[r2SCAN on HSE06 geometries] tetragonal strontium titanium trioxide [I4/mcm, #140], substitutional Os on the Ti site (OsTi), charge +3, spin 1/2, about C1 symmetry, nucleus: O with 1 Os at 1.82 Å, 1 Ti at 2.21 Å and 2 Sr at 2.75 to 2.80 Å, 1.82 Å from the atom with the most spin (remark: some of the distortion may be the host's own): quadrupolar coupling constant χ of oxygen-17 = -1.23 MHz, net unpaired spin inside the atomic Voronoi polyhedron = -0.022 electrons
[DD-PBE0 on HSE06 geometries] hexagonal La2O3 [P-3m1], Sr on La's site next to Y on La's site, charge 0, spin 1/2, about C1 symmetry, nucleus: La with 7 O at 2.37 to 2.76 Å, 4.42 Å from the atom with the most spin (remark: a lower, rearranged state exists; the isotropic part lacks core polarization): isotropic part of the ¹³⁹La hyperfine tensor = 8.03 MHz, anisotropic HF constant b of ¹³⁹La (defined by A∥ = a + 2b) = 6.34 MHz
[r2SCAN-D4//ωB97X-D3(BJ)] gas-phase dissociative ionization e⁻ + WCl5(NHtBu) → WCl5 + NHtBu⁺ (rearranged) + 2 e⁻ (remark: not checked against measurements): thermochemical threshold at 0 K = 7.28 eV
[HSE06 hybrid DFT] monoclinic ZrO2 [P21/c], C on O's site next to Mg on Zr's site, charge +1, spin 1/2, on the O site with 3 Zr at a mean 2.09 Å, about C1 symmetry, nucleus: C with 2 O at 1.36 to 1.40 Å, 1 Mg at 2.10 Å and 1 Zr at 2.36 Å, part of the defect and with the most spin (remark: this charge is never the stable one): carbon-13 contact hyperfine coupling = 71.9 MHz, dipolar ¹³C hyperfine coupling constant T (A∥ = a_iso + 2T) = 62.1 MHz, net unpaired spin inside the atomic Voronoi polyhedron = 0.536 electrons, l = 0 projected spin population in the atom's PAW sphere = 0.020 electrons, atomic p spin population ρp (PAW sphere) = 0.304 electrons
[optB88-vdW//rev-vdW-DF2] N2O adsorbed on Ir(111) precovered with 1.9 (MeCp) per nm², 1.61 nm² cell (remark: the same calculation in rev-vdW-DF2 missed its lab check on clean surfaces): adsorption energy E_ads (negative = bound) = -0.91 eV
[DD-PBE0 on HSE06 geometries] alpha-Al2O3 [R-3c], Be on Al's site, charge +1, spin 1, about C1 symmetry, nucleus: O with 3 Al at 1.89 to 1.98 Å, with the most spin, mean of 2 alike: a_iso(¹⁷O) = -29.4 MHz, anisotropic ¹⁷O hyperfine coupling constant b (A∥ = a + 2b) = -62.8 MHz, quadrupolar coupling constant χ of oxygen-17 = -13.4 MHz, net unpaired spin inside the atomic Voronoi polyhedron = 0.818 electrons
[r2SCAN+rVV10] amorphous HfF4 (a-HfF4), ligand transfer F* + AlH(CH3)2 → H* + AlF(CH3)2, which hands H to a top Hf atom (originally bonded to 6 F), cell area 1.39 nm² (remark: this method missed its lab check on barriers; a lower path may exist; one site of one small amorphous model; the barrier may be largely the molecule's release from another site): activation energy Ea, referenced to the adsorbed state = 1.08 eV, transition state energy with respect to the separated reactants = -0.78 eV, reverse reaction barrier with the products still adsorbed = 0.71 eV, effective barrier including desorption, defined as the largest rise from any state to a later state = 2.29 eV
[rev-vdW-DF2] COOH* on TiSi2(131) (C54 phase, Si/Ti termination, cell with a < b < c): smallest bond length between O of the adsorbate and Ti of the surface = 1.96 Å, smallest bond length between C of the adsorbate and Si of the surface = 1.86 Å, smallest bond length between C of the adsorbate and Ti of the surface = 2.37 Å, longest O–C bond in the adsorbed species = 1.40 Å, length of the O–H bond in the adsorbed state = 0.99 Å
[r2SCAN meta-GGA] Mo2C [Pbcn], (100) surface, ζ-Fe2N-type structure, axes a < c < b, 18.9 Å slab, relaxed in the 1×1 cell, a cut that shares one atomic plane's atoms between the two sides, with C outermost on both sides, for the Mo atom 1.01 Å below the outermost atom: atomic displacement along the outward surface normal from the bulk-truncated position = -0.14 Å, in-plane shift Δr∥ from the bulk lattice site = 0.17 Å, partial charge from Bader analysis = 0.55 e, shortest Mo-C interatomic distance = 2.032 Å
[harmonic transition-state theory on RPBE//rev-vdW-DF2] dissociation of adsorbed HCOOH into adsorbed HCOO and H on O-precovered Ru(0001) (9.8 O atoms per nm²), A = 1.02 nm²: log10 of the forward rate constant in s⁻¹ at 200 °C = 5.6, log10 of the forward rate constant in s⁻¹ at 300 °C = 6.8, log10 of the forward rate constant in s⁻¹ at 400 °C = 7.6, log10 of the reverse reaction rate per site in s⁻¹ at unit coverages and 300 °C = 5.7
[RPBE on r2SCAN geometries] cubic TaC (tantalum(IV) carbide) [Fm-3m, #225], substitutional Sb on the Ta site (SbTa), Δμi ≤ 0 and vacancy E_f ≥ 0 as the only bounds on the rich limits, no limits from other compounds (remark: not checked against measurements): dissolution energy of Sb from bulk Sb (Ta-rich) = 5.29 eV, dissolution energy of Sb from bulk Sb (C-rich) = 4.87 eV
[r2SCAN meta-GGA] interfacial Zr in the Rh(111)/Ti-TiN(111) coincidence interface (Ti-terminated TiN), one impurity atom per 1.00 nm², near-coincidence match of 16:13 surface cells, in-plane rotation 13.9°, misfit accommodated by straining TiN -0.4% and -0.4% (remark: this method missed its lab check; an idealized interface, with no sites tried inside the TiN; the conductor would break within itself first): ΔW_sep per solute atom (Rice-Wang), solute on the Rh fracture surface, negative for embrittlement = -0.35 eV, ΔW_sep per unit area, solute staying with the Rh slab on separation = -0.06 J/m²
[ωB97X-D3(BJ)] Sn(CH3O)3Cl + CH3OH → Sn(CH3O)4 + HCl (gas-phase protonolysis): molar activation entropy from infinitely separated reactants along the singlet reaction path at 1 bar and 298 K = -163.8 J/(mol K), ΔZPE‡ (singlet, relative to separated reactants) = -7.2 kJ mol⁻¹
[LAK on r2SCAN geometries] amorphous In-Ga-Zn-O (In:Ga:Zn = 1:1:2), H on metal at an O vacancy holding one H (charge -1; with two electrons trapped on metals) (remark: such values missed their lab check, which had only other elements; a learned potential made the glass; most sites may ionize in a larger cell; some sites include a lasting rearrangement of the glass; most sites are probably less stable than at charge +1): mean abs(C_Q) of ²H over 7 sites coordinated by 2 Zn = 0.054 MHz
[transition-state theory with Eckart tunneling on PW6B95-D3(BJ)//ωB97X-D3(BJ)] homogeneous gas reaction SiCl(CH3)3 + CH3 → Si(CH3)3 + CH3Cl (abstraction route): log10 rate constant (cm3 molecule-1 s-1, 100 °C, high-P limit) = -33.2, log10 rate constant (cm3 molecule-1 s-1, 200 °C, high-P limit) = -28.9, log10 rate constant (cm3 molecule-1 s-1, 300 °C, high-P limit) = -26.0, log10 rate constant (cm3 molecule-1 s-1, 400 °C, high-P limit) = -24.0
[RPBE] zirconium segregated at the Ru(0001)∥Si-terminated 3C-SiC(111) coincidence interface, one impurity atom per 0.76 nm², near-coincidence match of 4:3 surface cells, in-plane rotation 30°, misfit accommodated by straining SiC 1.4% and 1.4% (remark: the same calculation in r2SCAN missed its lab check; an idealized interface, with no sites tried inside the SiC; a lower, rearranged form on a fracture surface isn't counted): ΔW_sep per solute atom (Rice-Wang), solute on the Ru fracture surface, negative for embrittlement = 0.32 eV
[B2GP-PLYP-D3(BJ)//ωB97X-D3(BJ)] gaseous Te(OiPr)2, name: diisopropoxotellurium (remark: not checked against measurements): vertical ionization potential = 7.89 eV, adiabatic ionisation potential (AIP) = 7.53 eV, EA (adiabatic) = 1.16 eV, anion vertical electron detachment energy (VEDE) = 2.68 eV
[r2SCAN-D4/SMD//B3LYP-D4 with 12 explicit outer waters] aqueous complexation reaction [Fe(NH2OH)(H2O)5]2+ + NH2OH = [Fe(NH2OH)2(H2O)4]2+ + H2O, ligand, in any protonation state: hydroxylamine (remark: the same calculation in ωB97M-V/SMD missed its lab check; the method's mean absolute error on like measurements is 2.9 log units): log₁₀ K_bind (25 °C) = 1.4
[ωB97M-V/C-PCM//B3LYP-D4] hydrolytic cleavage of the titanium–oxygen bond of the TiO2 model compound Ti(OH)3-OTi(OH)3 facilitated by aqueous NH3, with 3 extra water molecules treated explicitly, 1 mol L⁻¹ etchant, via hydrolysis (remark: this method missed its lab check; B3LYP-D4 and ωB97M-V disagree, so the saddle may be misplaced; the metal has fewer neighbors than in many solids, so may react far more easily than its film; the metal may hold too few waters; ωB97M-V's barriers on metals are below measured ones; forms with a further bridge, which can be much lower, were left out): Δ‡G at 25 °C (greatest increase from the reactants or any preceding local minimum) = 22.6 kJ mol⁻¹, common logarithm of the transition-state theory (TST) rate per bond per second in 1 molar etchant at 25 °C = 8.8
[DFT-LDA] P21/c monoclinic phase of Hf0.5Zr0.5O2 with Sc dopants on 12.5% of cation sites and W co-dopants on 6.25%, σ = 0, single SQS configuration, Hf13Zr13Sc4W2O64: average clamped static dielectric constant = 19.4, smallest eigenvalue of the static εr tensor at zero strain change = 15.7, ε2^S (static, ε1^S ≤ ε2^S ≤ ε3^S, principal values) = 20.2, largest eigenvalue of the static dielectric tensor at fixed strain = 22.3
[transition-state theory on HSE06-D3(BJ)//r2SCAN+rVV10] hydroxylated bixbyite In2O3(111) surface with a bridging OH density of 3.4 nm⁻², reaction O-H* + MgCp2 → O-Mg(C5H5)* + CpH (first ligand exchange), surface supercell of 1.78 nm² (remark: r2SCAN+rVV10 missed its lab check on barriers; a higher saddle may lie on the way; a lower path may exist): lg(k/s⁻¹), adsorbed state → TS, at 100 °C = -5.9, lg(k/s⁻¹), adsorbed state → TS, at 200 °C = -1.9, lg(k/s⁻¹), adsorbed state → TS, at 300 °C = 0.6, lg(k/s⁻¹), adsorbed state → TS, at 400 °C = 2.4
[PBEsol on rescaled r2SCAN geometries] hexagonal Ti2AlN [P63/mmc, #194], F trapped at a vacancy of N, F adjacent to 6 Ti, relative to the defect-free crystal and gas-phase F2, pure N as reservoir for the removed N (remark: not checked against measurements): E_sol (no ZPE) = 1.61 eV, dissolution energy with r2SCAN zero-point correction = 1.64 eV
[r2SCAN molecular dynamics] WS2 (tungsten(IV) sulfide), recoiling W atom, 2H polytype, 6-fold S-coordinated, 150-atom supercell at 0 K, r2SCAN+rVV10 lattice constants, recoil along [-1 0.5 0.5 0.29], 24° from the nearest bond direction, impact parameter 1.0 Å to the S atom 2.2 Å ahead (remark: not checked against measurements; from the kinematics of one head-on collision with a free atom): lowest Xe ion impact energy that can deliver the threshold recoil for any residual damage = 20.3 eV, minimum incident electron energy to transfer the threshold displacement energy (any surviving defect) = 885 keV
[PW6B95-D3(BJ)//ωB97X-D3(BJ)] insertion channel of the gas-phase SiCl2 + SnCl2 reaction leading to Sn(SiCl3)Cl: enthalpy change of the reaction at 298 K = -104.7 kJ mol⁻¹